1. Nb3MoC4 (R-3m): DFT (r2SCAN) volume 11.0 Å³/atom
2. Ca2Cu3Si4Zn (P-4m2): DFT (PBEsol) volume 16.1 Å³/atom